- AgLiClBr (space group P3m1), +2% equibiaxial strain in (10-10): PET-OMAD-S (machine-learned potential) min. optical phonon freq. at Γ (imag. as negative) 36.76 cm-1